compound, symmetry, method, result
K2InGaO4, I-4, r2SCAN meta-GGA, bulk modulus 56 GPa
MnCoIrSi, F-43m, r2SCAN meta-GGA, shear modulus 95 GPa; Young's modulus 252 GPa